Calculated properties

* perovskite-phase CaHfO₃, coherently strained (001) film, biaxial ε∥ = +2%, P21/m symmetry, referred to pseudocubic axes with b ≥ a: PBEsol on r2SCAN+rVV10 geometries (remark: not checked against measurements) a-axis Born effective charge averaged over the Ca atoms 2.47 e, mean Born charge of calcium in the b direction 2.38 e, ⟨Z*cc⟩ of Ca 2.44 e, a-axis Born effective charge averaged over the Hf atoms 5.58 e, mean Born charge of hafnium in the b direction 5.53 e, ⟨Z*cc⟩ of Hf 5.68 e
* Mo3Si in Pm-3n, Si on Mo's site: RPBE + defect scattering theory (remark: not checked against measurements) specific residual resistivity (dilute limit) 14.5 μΩ cm per at.%
* free pair of neutral lithium and mercury atoms, lowest-lying state found, measured from the free-atom dissociation limit: scalar-relativistic PBE0 (remark: not checked against measurements) pair interaction energy at an interatomic distance of 2.6 Å -0.086 eV
* clean GaN(10-10) surface with an adsorbed Mo_4 cluster, most stable isomer lying flat on the surface: r2SCAN+rVV10 minimum Mo–Mo distance within the cluster 2.12 Å, shortest bond length to surface N 2.10 Å, Q_Bader of the cluster 1.44 e, total Hirshfeld spin moment of the cluster 0.9 Bohr magnetons, energy to detach the cluster from the support with its shape held frozen (positive if bound) 8.21 eV
* polar orthorhombic (Pca21) ZrO2, (111) film at -1% biaxial strain, lowest unconstrained path found for polarization reversal in 32 formula units: DFT (LDA) (remark: not checked against measurements) switching barrier Eb 36.8 meV per formula unit
* XeF₂(ads) on surface-fluorinated wurtzite-structure ZnO(10-10) with 11.9 F per 100 Å², intact molecule, surface coverage 0.75 nm^-2: rev-vdW-DF2//r2SCAN+rVV10 (remark: not checked against measurements; the surface is metastable, as it has a lower form; at best metastable, as a reacted form is lower in r2SCAN+rVV10) adsorption energy E_ads (negative = exothermic) -0.52 eV
* single Cu adatom on bare W-terminated WC(0001): RPBE (remark: the same calculation in r2SCAN+rVV10 missed its lab check on metal adatoms) adatom binding energy relative to the free atom (negative = bound) -2.906 eV
* Cl-terminated Si(001)-(2×1) under −1.5% in-plane strain, reaction Sn (second layer) + Si (top layer) → Sn (top layer) + Si (second layer) (direct exchange between the top two layers; the two bonded atoms swap places directly, with no adatom or vacancy to help), surface cell area 2.29 nm²: transition-state theory on r2SCAN+rVV10 (remark: not checked against measurements) common logarithm of the reaction rate constant over the barrier (s⁻¹) at T = 400 °C -6.5, common logarithm of the reaction rate constant over the barrier (s⁻¹) at T = 600 °C -1.7, common logarithm of the reaction rate constant over the barrier (s⁻¹) at T = 800 °C 1.3, common logarithm of the reaction rate constant over the barrier (s⁻¹) at T = 1000 °C 3.3
* the reaction W(CH3)3(CH)* → W(CH3)2(CH)* + CH3* on W(110): harmonic transition-state theory on rev-vdW-DF2 (remark: this method missed its lab check on barriers) log10 of the forward rate constant in s⁻¹ at 200 °C 11.2, log10 of the forward rate constant in s⁻¹ at 300 °C 11.5, log10 of the forward rate constant in s⁻¹ at 400 °C 11.8, log10 of the reverse rate constant in s⁻¹ at 300 °C, per site at unit coverages 4.2
* H-passivated Ge(100)-2×1 surface with H–Ge–Ge–H dimers, ordered monolayer of the alkene C10H20 (Ge-H* + R-CH=CH2 → Ge-CH2CH2R*, R = octyl), 3.13 molecules per square nanometre, with 1 in the computational cell: rev-vdW-DF2 number of gauche torsions along the tails, Ng 0 per cell, mean number of adsorbate–substrate bonds 1 per molecule, molecule–substrate bond length d(C–Ge) 2.01 Å
* AsH2(tBu) adsorbed on hydroxylated α-Al2O3(0001), with 15.3 bridging OH per nm², coverage 0.73 per nm², intact: rev-vdW-DF2//r2SCAN+rVV10 (remark: not checked against measurements) adsorption energy E_ads (negative = exothermic) -0.45 eV
* 4H-carborundum in No. 186, H_C defect, 4H structure, H off-center at the quasicubic C site, in the +1 charge state: DFT-HSE06 (remark: from a small supercell, whose images affect the defect strongly) shortest H–Si distance among the neighbors of H and of its initial site 1.57 Å, distance r(H–Si) to the 2nd nearest of the Si atoms adjacent to H or to its site before relaxation 1.72 Å, d(H–C) for the 2 closest C neighboring H or its starting site 2.47 Å, interatomic distance between H and the 3rd through 4th nearest of the silicon atoms neighboring it or its unrelaxed position 2.64 Å
* free pair of neutral calcium and nickel atoms, lowest state found, a positive value means Ni is the positive end of the dipole: scalar-relativistic r2SCAN dipole moment μ at an interatomic distance of 1.8 Å -4.43 D, dipole moment μ at an interatomic distance of 2 Å -4.57 D
* monoclinic hafnium dioxide in No. 14, C_Hf defect: r2SCAN with HSE06 band edges + a polaron self-interaction correction (remark: the host's gap may be too narrow; the carriers probably lie mostly on the host's atoms) (+/0) thermodynamic transition level above the valence band edge 1.01 eV, (+/0) thermodynamic transition level below the conduction band edge 4.68 eV
* hexagonal molybdenum monophosphide in No. 187, Al_Mo defect, rich limits from the elemental reference phases or the onset of spontaneous vacancy formation, neglecting secondary compound phases: PBEsol on r2SCAN geometries (remark: not checked against measurements) E_sol(Al), Mo-rich, μ_Al = E_bulk(Al) 2.37 eV, E_sol(Al), P-rich, μ_Al = E_bulk(Al) 0.84 eV
* amorphous In-Ga-Zn oxide (In:Ga:Zn = 2:3:1), O atom (bonded to 1 In and 2 Ga; 3.34 Å from the defect) at interstitial H (charge -1; as a hydroxyl; nearest metals Ga at 2.5 Å, Ga at 2.7 Å, In at 2.8 Å, In at 3.0 Å and Ga at 3.2 Å): HSE06 on r2SCAN geometries (remark: such values missed their lab check; a learned potential made the glass; it may ionize in a larger cell; metals trap two of the electrons, and in HSE06 such forms are almost never as stable as charge +1) ¹⁷O quadrupole coupling constant (C_Q) 4.37 MHz
* monoclinic ordered Hf₀.₅Zr₀.₅O₂ in No. 7, Va_O-Al_Hf associate, polar orthorhombic phase, Hf and Zr in alternate (001) planes, charge +2, spin 1/2, on the O site with 2 Hf and 2 Zr at a mean 2.19 Å, about C1 symmetry, nucleus: Zr with 6 O at 2.01 to 2.23 Å, 3.22 Å from the atom with the most spin: DFT-HSE06 (remark: the isotropic part is numerically unsure by about 3 MHz; the isotropic part lacks core polarization) A(⁹¹Zr) principal value (smallest in magnitude) 2.91 MHz, ⁹¹Zr principal hyperfine coupling constant of intermediate magnitude 3.04 MHz, largest-magnitude principal value of the ⁹¹Zr hyperfine tensor 3.60 MHz
* reaction step from Al(CH₃)₂* and MoOF₄* to Al(CH₃)₂F* and MoOF₃* on the Mo(110) facet: harmonic transition-state theory on rev-vdW-DF2 (remark: this method missed its lab check on barriers; only an estimate, as no saddle converged) log10 k_fwd (s⁻¹ per site, unit coverages) at 200 °C 11.9, log10 k_fwd (s⁻¹ per site, unit coverages) at 300 °C 12.1, log10 k_fwd (s⁻¹ per site, unit coverages) at 400 °C 12.2
* a-Al₂O₃ on a-SiO₂, O atom (bonded to 1 Si at 1.65 Å and 2 Al at 1.79 to 1.80 Å; 1.6 Å into the amorphous Al2O3 from the interface) in a stack: PBEsol ΔSCF on HSE06 geometries (remark: atoms' shifts narrowly missed their lab check; one small model of the interface) EB − ⟨EB⟩ for O 1s (average taken inside the amorphous Al₂O₃) 1.25 eV, initial-state shift ΔEB of the O 1s level relative to its mean in the interior of the amorphous Al₂O₃ 0.90 eV, final-state (relaxation) component of the O 1s chemical shift referenced to the mean peak position inside the amorphous Al₂O₃ 0.35 eV
* formation of Al(N(CH₃)₂)2Br* and TiBr₃* from Al(N(CH₃)₂)2* and TiBr₄* on the Al termination of γ-TiAl(110): RPBE//rev-vdW-DF2 (remark: may include the slab's own magnetism; the program warned about an electronic state; close to its periodic image, so may depend on the cell's size; a lower minimum lies just before the saddle) barrier height from the separately adsorbed reactants 0.47 eV
* free-standing β-Ga₂O₃ (001) slab (C2/m phase) with 6 cation layers, indexed with a = 12.2 Å, b = 3.0 Å, c = 5.8 Å, (2×1) slab, each surface with 4 adsorbed HF per 37 Å²: one-shot HSE06 on r2SCAN+rVV10 orbitals and geometries (remark: not checked against measurements; some molecules are loosely bound and turn easily; sensitive to the arrangement of H; the k-mesh can miss a band edge) ionisation potential averaged over the two faces 10.34 eV, electron affinity averaged over both surfaces 5.92 eV, computed Eg (counting any surface states) 4.42 eV
* amorphous InGaZnO4 (cooled at 270 K/ps), O atom (bonded to 2 Ga and 1 Zn; 3.30 Å from the defect) at an O vacancy (charge +2; the missing O was bonded to 1 Ga and 2 Zn; nearest metals Ga at 2.0 Å, Ga at 3.0 Å, Zn at 3.0 Å, Zn at 3.0 Å and Ga at 3.1 Å): HSE06 on r2SCAN geometries (remark: such values missed their lab check; a learned potential made the glass; includes a lasting rearrangement of the glass) ¹⁷O quadrupole coupling constant (C_Q) 4.15 MHz
* Si on In's site with added H near the interface of amorphous HfO2 on amorphous In2O3, 3.1 Å into the amorphous In2O3 from interface 1: DFT-r2SCAN (remark: one site in one model; includes a wider rearrangement of the stack; not checked against measurements) E_bind of H (isolated-atom reference, positive = stable against loss of the atom), same charge +2 with and without the atom 4.72 eV, E_bind of H (isolated-atom reference, positive = stable against loss of the atom), EF at the amorphous In₂O₃ VBM 4.85 eV, binding energy of H relative to a free H atom (positive if bound), Fermi level at midgap of amorphous In₂O₃ 4.18 eV, E_bind of H (isolated-atom reference, positive = stable against loss of the atom), EF at the amorphous In₂O₃ CBM 3.54 eV
* cubic ruthenium monosilicide in No. 221, freestanding NW (wire axis ∥ [110], D = 0.78 nm), 16 atoms/cell, cell formula Ru₈Si₈: DFT-r2SCAN (remark: magnetic here, unlike the bulk, perhaps spuriously) maximum atomic magnetic moment 0.38 Bohr magnetons, min. on-site moment μ_min (negative if antiparallel to μ_max) -0.04 Bohr magnetons, net total of the atom-resolved magnetic moments (16-atom cell) 1.92 Bohr magnetons
* alpha-quartz silicon(IV) oxide in No. 154, C_O-B_Si associate, charge-state-specific ground-state geometry: DFT-r2SCAN (remark: its two charges lie on unlike sites or axes; not checked against measurements) (0/−) thermodynamic transition level above the valence band edge 4.26 eV, pressure coefficient of the (0/-1) charge transition level with respect to the valence band edge 45 meV/GPa, ∂(E_CBM − ε(0/-1))/∂P 48 meV/GPa
* P21/c HfO₂ co-doped with 6.25% La on the cation sublattice and 3.12% F on the anion sublattice, no applied stress, one SQS realization with cell contents Hf₃₀La₂O₆₂F₂: r2SCAN+rVV10 density 9.830 g/cm³, effective polar phonon frequency ω_eff 327 cm-1
* orthorhombic disilicon dinitride oxide in No. 36, N_O-F_O associate, charge 0, Cs symmetry, local vibrational mode: the 2nd highest of 2, in a phonon gap: DFT-r2SCAN (remark: its lab check passed, but had no case like this; may lie within the host's longitudinal optical band) harm. freq. 800 cm-1, harmonic vibrational frequency with the defect's ¹⁴N replaced by ¹⁵N 796 cm-1
* V_N near the SiO₂/GaN(1-100) interface, interface 2, 1.8 Å into GaN, 4×Ga coordination: TASK (remark: one site in one model; shallow levels aren't counted; the defect moves or rebonds away from this site; a charge may be bound only by the small cell) lowest-energy charge state with the Fermi level at the GaN valence band edge 2 e, stable charge state at the CBM of GaN 1 e
* (2,4-dimethylpentadienyl)(ethylcyclopentadienyl)ruthenium adsorbed on bare Ru(0001), intact molecule, surface coverage 0.99 nm^-2: r2SCAN+rVV10 (remark: partly dissociated, with a bond stretched by over 18%) shortest bond from adsorbed Ru to substrate Ru 2.58 Å, shortest C(adsorbate)-Ru(surface) bond length 2.14 Å, shortest H(adsorbate)-Ru(surface) bond length 1.82 Å, largest adsorption-induced change in Ru-C bond length 0.802 Å, largest adsorption-induced change in C-H bond length 0.105 Å, maximum change in C–C bond length upon adsorption 0.075 Å
* gaseous AlClI, name: chloroiodoaluminium: ωB97M-V without VV10//ωB97X-D3(BJ) (remark: not checked against measurements) static electronic polarizability (αxx + αyy + αzz)/3 12.4 Å³
* dissociative electron capture by gaseous SbO(OH)₂ to give Sb(OH)₂⁻ and atomic oxygen: CCSD(T)//ωB97X-D3(BJ) (remark: not checked against measurements) minimum energy thermochemically required for the reaction at 0 K 2.15 eV
* HCl adsorbed on bare Si(100), with buckled dimers (p(2×2)), coverage 0.85 per nm², intact: RPA+rSE@PBEsol//r2SCAN+rVV10 (remark: not checked against measurements; at best metastable, as a reacted form is lower in r2SCAN+rVV10) adsorption energy E_ads (negative = exothermic) -0.33 eV